First-principles data

r²SCAN run on MgPd5Bi (P4/mmm) finished: density of states within about 0.4 eV of the Fermi level = 0.446 states/eV per atom
vdW-DF2 run on Ga6As5Sb (P3m1, no. 156), neutral O at an interstitial site, 36-site supercell, all Δμ = 0 relative to the elemental phases (remark: doubtful: it includes the strain energy of another functional's geometry) finished: formation energy = -0.96 eV
r²SCAN run on Ca4Bi2O (I4/mmm), Cl substituting for O, 1 in 5 finished: lattice constant a = 4.798 Å, lattice constant c = 16.70 Å, mean distance from the doped site to its 4 nearest neighbours = 2.657 Å, change in volume per atom = 3.828 %
GGA-PBEsol run on Hf5Ti5Ge6 (Amm2), neutral Ge vacancy (site 3 of 4), 32-atom cell, from the pure elements finished: formation energy = 4.27 eV
SG4 run on FrPbSb(110) surface (C2/m, no. 12), slab thickness = 8.6 Å finished: electron affinity = 2.93 eV
r2SCAN+SOC run on Ti2Sn (P6_3/mmc, no. 194), Y dopant on a Sn site, substitution level 1/12 (remark: doubtful: it includes the strain energy of another functional's geometry) finished: substitution energy = 2.84 eV
HSE run on Cu2SnS2Se (Cm, no. 8), neutral Sn on the Se site, 36-atom supercell finished: computed widest gap near the Fermi level = 0.274 eV, computed gap between filled and empty levels = 0.274 eV
r²SCAN run on Al7P2As5 (Cm, no. 8), neutral As vacancy (site 3 of 5), 42-atom supercell finished: mean outward shift of the defect site's first shell of neighbours = -0.244 Å, largest shift of a host atom = 0.453 Å